RPBE//rev-vdW-DF2 run on N2 adsorbed on Ru(0001) precovered with 1.3 dmbd per nm², 1.59 nm² cell, dmbd: 2,3-dimethylbutadiene (remark: the same calculation in rev-vdW-DF2 missed its lab check on clean surfaces) finished: adsorption energy, with more negative values meaning stronger binding = -0.27 eV